Simulation summary

Q: What does TASK give for interstitial O near the interface of SiO2 on 4H-SiC(1-100) (0.1 Å into the amorphous SiO2 from interface 2, bonded to 1 C + 2 Si at charge +2, bonded to 2 Si at charge -2) (remark: one site in one model; its rebonding leaves an atom further out short of a bond; its depth differs with its charge; the same calculation in HSE06 missed its lab check)?
A: The Hubbard U of the defect level, U_eff, with q = 0 as the middle charge state is 1.78 eV and the Hubbard U of the defect level, U_eff, with q = -1 as the middle charge state is -1.42 eV.

Q: What does DFT-r2SCAN give for V_N near the interfaces of SiO2 on polar-terminated Al0.25Ga0.75N (0.7 Å into the Al0.25Ga0.75N from interface 2, the N face, (000-1), of Al0.25Ga0.75N against SiO2, at a site bonded to 1 Al + 2 Ga + 1 Si) (remark: one site in one model; the defect moves or rebonds away from this site; includes a wider rearrangement of the stack; its rebonding leaves an atom further out short of a bond; the same calculation in HSE06 missed its lab check)?
A: The Hubbard U of the defect level, U_eff, with q = +2 as the middle charge state is -1.29 eV and the Hubbard U of the defect level, U_eff, with q = +1 as the middle charge state is 2.85 eV.

Task: estimate the DFT-r2SCAN result for oxygen vacancy near the SiO2/Si(110) interface (2-coordinated site (all Si) in amorphous SiO2, 3.4 Å away from interface 2) (remark: one site in one model; the carrier is trapped on other atoms nearby; its rebonding leaves an atom further out short of a bond; the same calculation in HSE06 missed its lab check).
Answer: Hubbard U of the defect level, U_eff, with q = +1 as the middle charge state -1.21 eV

Q: What does HSE06 (relaxed in HSE06) give for self-trapped holes (a peroxide at charge +2) in amorphous Ga-Zn oxide (Ga:Zn = 1:5) (averaged over sites at the valence band maximum) (remark: a learned potential made the glass; not checked against measurements, and a related check on crystals missed)?
A: The effective electron correlation energy (U) is -0.73 eV.

Q: What does DD-PBE0 give for interstitial O in amorphous InGaZnO4 (cooling rate of 270 × 10¹² K/s) (at a site where it rests at charge 0 as a peroxide ion, with O bonded to Zn at 2.00 Å, In at 2.09 Å, and O bonded to In at 2.12 Å, Zn at 2.27 Å, Zn at 2.32 Å) (remark: a learned potential made the glass; not checked against measurements, and a related check on crystals missed; a single hole may be bound too weakly; one site in one model; includes a lasting rearrangement of the glass)?
A: The effective electron correlation energy (U) is 0.05 eV.

Task: estimate the HISS result for an interstitial O2 molecule in amorphous Ga-Zn oxide (Ga:Zn = 1:1) (at a site beside a void where it rests at charge 0 as a triplet O2 molecule, with O bonded to Zn at 2.33 Å, and O bonded to no metal) (remark: a learned potential made the glass; not checked against measurements, and a related check on crystals missed; one site in one model; includes a lasting rearrangement of the glass).
Answer: effective electron correlation energy (U) 0.71 eV

Task: estimate the DFT-r2SCAN result for an O vacancy near the interface of Al2O3 on Ge(001) (0.6 Å into the amorphous Al2O3 from interface 2, the lower (001) face of Ge against Al2O3, at a site bonded to 1 Al + 2 Ge) (remark: one site in one model; includes a wider rearrangement of the stack; not converged with the cell's size; the same calculation in HSE06 missed its lab check).
Answer: Hubbard U of the defect level, U_eff, with q = -1 as the middle charge state -1.20 eV

Q: What does DFT-r2SCAN give for an O vacancy near the a-Al2O3/ZnO(11-20) interface (5.5 Å from the interface 1 plane, in ZnO, coordinated to 4 Zn) (remark: one site in one model; the same calculation in HSE06 missed its lab check)?
A: The Hubbard U of the defect level, U_eff, with q = +1 as the middle charge state is -0.55 eV.

Task: estimate the DFT-r2SCAN result for Ga vacancy near the interface of coherently strained Al0.5Ga0.5N on GaN(0001) (Al0.5Ga0.5N side, 4.1 Å from interface 1, adjacent GaN (0001) with Ga polarity, 4 N bonded site) (remark: one site in one model; the same calculation in HSE06 missed its lab check).
Answer: Hubbard U of the defect level, U_eff, with q = -1 as the middle charge state 0.43 eV and Hubbard U of the defect level, U_eff, with q = -2 as the middle charge state 0.32 eV

Task: estimate the DFT-HSE06 result for interstitial H near the interface of Hf0.5Zr0.5O2/SiO2 on Si(001) (0.7 Å into the amorphous SiO2 from interface 1, the upper (001) face of Si against SiO2, bonded to 2 Si at charge +1, bonded to 1 Si at charge -1) (remark: one site in one model; its rebonding leaves an atom further out short of a bond; not converged with the cell's size; its depth differs with its charge; this method missed its lab check).
Answer: Hubbard U of the defect level, U_eff, with q = 0 as the middle charge state -0.10 eV

Task: estimate the HISS result for an interstitial C defect in the near-interface region of an Al2O3/4H-SiC(0001) stack (3.6 Å into the 4H-SiC from interface 2, the C face, (000-1), of 4H-SiC against Al2O3, bonded to 1 C + 3 Si at charge +2, bonded to 1 C + 3 Si at charge -2) (remark: one site in one model; includes a wider rearrangement of the stack; not converged with the cell's size; the same calculation in HSE06 missed its lab check).
Answer: Hubbard U of the defect level, U_eff, with q = +1 as the middle charge state -0.45 eV, Hubbard U of the defect level, U_eff, with q = 0 as the middle charge state 1.08 eV and Hubbard U of the defect level, U_eff, with q = -1 as the middle charge state 0.65 eV

Q: What does DFT-HSE06 give for H interstitial near the o-HfO2(100)/a-SiO2 interface (within amorphous SiO2, 0.9 Å off interface 1, attached to 1 O in charge state q = +1, to 1 Si in charge state q = -1) (remark: one site in one model; the H stays a proton, with its electrons on the stack's own atoms; this method missed its lab check)?
A: The Hubbard U of the defect level, U_eff, with q = 0 as the middle charge state is -3.52 eV.

Task: estimate the HSE06 (relaxed in HSE06) result for one N atom replacing one O atom in amorphous Ga-Zn oxide (Ga:Zn atomic ratio 5:1) (site mean) (remark: a learned potential made the glass; not checked against measurements, and a related check on crystals missed).
Answer: effective electron correlation energy (U) 0.02 eV

Task: estimate the HISS result for a Si vacancy near the interface of pseudomorphic Ge on Si(001) (7.5 Å into the Si from interface 1, at a site bonded to 4 Si) (remark: one site in one model; the same calculation in HSE06 missed its lab check).
Answer: Hubbard U of the defect level, U_eff, with q = -1 as the middle charge state 0.29 eV

Q: What does DFT-HSE06 give for interstitial H near Si3N4-covered polar faces of Al0.25Ga0.75N (in amorphous Si3N4, 5.7 Å from interface 2 with N-face Al0.25Ga0.75N(000-1), bonded to 1 N in charge state +1 and to 1 Si in charge state -1) (remark: one site in one model; its rebonding leaves an atom further out short of a bond; the defect moves or rebonds away from this site; the H stays a proton, with its electrons on the stack's own atoms; its depth differs with its charge; this method missed its lab check)?
A: The Hubbard U of the defect level, U_eff, with q = 0 as the middle charge state is -3.78 eV.

Task: estimate the DFT-HSE06 result for a Si vacancy near the SiO2/Si0.75Ge0.25(001) interface (Si0.75Ge0.25 strained to Si) (2.2 Å from interface 1 on the Si0.75Ge0.25 side, at a site with 1 Ge and 3 Si nearest neighbours) (remark: one site in one model; includes a wider rearrangement of the stack; the carrier is trapped on other atoms nearby; its rebonding leaves an atom further out short of a bond; not converged with the cell's size; this method missed its lab check).
Answer: Hubbard U of the defect level, U_eff, with q = -1 as the middle charge state 0.23 eV

Task: estimate the DFT-r2SCAN result for extra O atom at an interstitial site near the amorphous HfO2/amorphous InGaZnO4 interface (1.1 Å into the amorphous HfO2 from interface 2, bonded to 1 Hf + 1 O + 1 Zn at charge +2, bonded to 3 Hf at charge -2) (remark: one site in one model; its depth differs with its charge; the same calculation in HSE06 missed its lab check).
Answer: Hubbard U of the defect level, U_eff, with q = 0 as the middle charge state 1.79 eV

Q: What does TASK give for extra O atom at an interstitial site near the amorphous Al2O3/amorphous SiO2 interface (in amorphous Al2O3, 2.6 Å from interface 1, coordinated by 1 Al and 1 Si in charge state +1 and by 1 Al and 1 Si in charge state -2) (remark: one site in one model; includes a wider rearrangement of the stack; the defect moves or rebonds away from this site; not converged with the cell's size; its depth differs with its charge; the same calculation in HSE06 missed its lab check)?
A: The Hubbard U of the defect level, U_eff, with q = 0 as the middle charge state is -0.58 eV.

Task: estimate the DFT-r2SCAN result for O interstitial in amorphous In-Ga-O (In:Ga = 1:5) (site hosting a peroxo group at defect charge 0, one O having Ga neighbors at 1.97 and 2.01 Å, its partner Ga at 1.95 Å and In at 2.23 Å) (remark: a learned potential made the glass; not checked against measurements, and a related check on crystals missed; a single hole may be bound too weakly; one site in one model).
Answer: effective electron correlation energy (U) -0.94 eV

Q: What does TASK give for H interstitial near the o-Hf0.5Zr0.5O2(100)/a-Al2O3 interface (within amorphous Al2O3, 2.1 Å off interface 2, attached to 1 O in charge state q = +1, to 1 Al in charge state q = -1) (remark: one site in one model; the same calculation in HSE06 missed its lab check)?
A: The Hubbard U of the defect level, U_eff, with q = 0 as the middle charge state is -4.05 eV.

Task: estimate the HISS result for amorphous In2O3 containing an O_i defect (site whose q = 0 relaxed structure is a peroxide, In–O distances 2.16 and 2.22 Å to one O and 2.11, 2.33 and 2.53 Å to its partner) (remark: a learned potential made the glass; not checked against measurements, and a related check on crystals missed; a single hole may be bound too weakly; one site in one model).
Answer: effective electron correlation energy (U) -0.67 eV

Task: estimate the DFT-r2SCAN result for an N vacancy near the interface of SiO2 on Si3N4 (model 2) (3-coordinated site (all Si) in amorphous Si3N4, 4.9 Å away from interface 2) (remark: one site in one model; not converged with the cell's size; the same calculation in HSE06 missed its lab check).
Answer: Hubbard U of the defect level, U_eff, with q = 0 as the middle charge state -0.37 eV, Hubbard U of the defect level, U_eff, with q = -1 as the middle charge state 1.84 eV and Hubbard U of the defect level, U_eff, with q = -2 as the middle charge state -0.78 eV

Task: estimate the DFT-r2SCAN result for a Ge vacancy near the interface of HfO2/SiO2 on Si0.75Ge0.25(001) strained to Si (4.5 Å into the Si0.75Ge0.25 from interface 4, the lower (001) face of Si0.75Ge0.25 against SiO2, at a site bonded to 1 Ge + 3 Si) (remark: one site in one model; a nearby site is lower; a lower state of another sort isn't counted; not converged with the cell's size; the same calculation in HSE06 missed its lab check).
Answer: Hubbard U of the defect level, U_eff, with q = 0 as the middle charge state 0.26 eV and Hubbard U of the defect level, U_eff, with q = -1 as the middle charge state 0.22 eV

Q: What does r2SCAN+rVV10 give for an S vacancy near the interface of amorphous Al2O3 on monolayer MoS2 (1.5 Å into the monolayer MoS2 from interface 1, at a site bonded to 3 Mo) (remark: one site in one model; a broken-symmetry spin state; the same calculation in HSE06 missed its lab check)?
A: The Hubbard U of the defect level, U_eff, with q = -1 as the middle charge state is 0.56 eV.

Q: What does DFT-HSE06 give for O replacing As near the interface of Al2O3 on As-terminated In0.5Ga0.5As(001) (9.4 Å into the In0.5Ga0.5As from interface 2, the lower As-terminated (001) face of In0.5Ga0.5As against Al2O3, at a site bonded to 2 Ga + 2 In) (remark: one site in one model; this method missed its lab check)?
A: The Hubbard U of the defect level, U_eff, with q = 0 as the middle charge state is -0.29 eV.

Q: What does HISS give for nitrogen vacancy near the Al2O3/Al0.25Ga0.75N(0001) interface (6.1 Å inside Al0.25Ga0.75N from its N-polar (000-1) interface with Al2O3 (interface 2), bonded to 4 Ga) (remark: one site in one model; not converged with the cell's size; the same calculation in HSE06 missed its lab check)?
A: The Hubbard U of the defect level, U_eff, with q = +2 as the middle charge state is 0.01 eV.

Task: estimate the HISS result for an O vacancy near the Al2O3/In-terminated InAs(001) interface (1.1 Å into the amorphous Al2O3 from interface 2, the lower cation-terminated (001) face of InAs against Al2O3, at a site bonded to 2 Al + 1 In) (remark: one site in one model; not converged with the cell's size; a lower structure may be missing; the same calculation in HSE06 missed its lab check).
Answer: Hubbard U of the defect level, U_eff, with q = +1 as the middle charge state -0.61 eV

Task: estimate the DFT-HSE06 result for an As vacancy in the interface region of Al2O3 on As-terminated GaAs(001) (9.4 Å into the GaAs from interface 1, the upper As-terminated (001) face of GaAs against Al2O3, at a site bonded to 4 Ga) (remark: one site in one model; this method missed its lab check).
Answer: Hubbard U of the defect level, U_eff, with q = +2 as the middle charge state -0.40 eV, Hubbard U of the defect level, U_eff, with q = +1 as the middle charge state 1.04 eV and Hubbard U of the defect level, U_eff, with q = 0 as the middle charge state -0.10 eV

Q: What does HISS give for O-site N near the a-Al2O3/a-InGa3Zn2O8 interface (3-coordinated site (all Al) in amorphous Al2O3, 0.7 Å away from interface 1) (remark: one site in one model; includes a wider rearrangement of the stack; not converged with the cell's size; its depth differs with its charge; the same calculation in HSE06 missed its lab check)?
A: The Hubbard U of the defect level, U_eff, with q = +2 as the middle charge state is 0.46 eV.

Task: estimate the DFT-HSE06 result for V_P near the HfO2/InP(001) interface with In termination (2.0 Å into the InP from interface 2, the lower cation-terminated (001) face of InP against HfO2, at a site bonded to 4 In) (remark: one site in one model; this method missed its lab check).
Answer: Hubbard U of the defect level, U_eff, with q = +2 as the middle charge state -0.37 eV

Task: estimate the HISS result for Hf-site In near the a-HfO2/a-InGa3Zn2O8 interface (6-coordinated site (all O) in amorphous HfO2, 1.4 Å away from interface 2) (remark: one site in one model; involves a charge at which the stack's own anions bond to each other; not converged with the cell's size; the same calculation in HSE06 missed its lab check).
Answer: Hubbard U of the defect level, U_eff, with q = 0 as the middle charge state -0.65 eV

Task: estimate the DFT-HSE06 result for interstitial O near the interface of amorphous SiO2 on amorphous InGaZnO4 (model 2) (within amorphous SiO2, 0.4 Å off interface 2, attached to 2 O in charge state q = +2, to 1 Si and 2 Zn in charge state q = -2) (remark: one site in one model; includes a wider rearrangement of the stack; this method missed its lab check).
Answer: Hubbard U of the defect level, U_eff, with q = 0 as the middle charge state 0.21 eV